compound  space group  functional  theoretical electronic band gap [eV]
ZnBe3Te4  P-43m  TASK  2.81
PdAu2Pb2  R-3m  DFT (r2SCAN)  0.00
CsVTeO6  Imma  DFT (r2SCAN)  1.94
CuMg2InSe4  I-42m  r2SCAN+rVV10  1.11
CaHgO2  R-3m  QSGW  5.81
Zr5GeSb3  P63/mcm  DFT (r2SCAN)  0.00
Ca3In2O6  Pbam  hybrid DFT (HSE06)  3.94
La2Hg3  I4/mmm  DFT (r2SCAN)  0.00